First-principles data

CaC2-type BaO2, biaxially strained by -3% in the (110) plane
functional: hybrid DFT (HSE06)
calculated minimum direct band gap: 3.724 eV
E_strained − E_unstrained: 16.41 meV per atom
average in-plane stress (tensile positive): -5.491 GPa

Rb2Ga2SiGe in P-6m2, +3% biaxial (0001) strain at constant perpendicular cell length
functional: DFT (r2SCAN)
calculated minimum direct band gap: 0.149 eV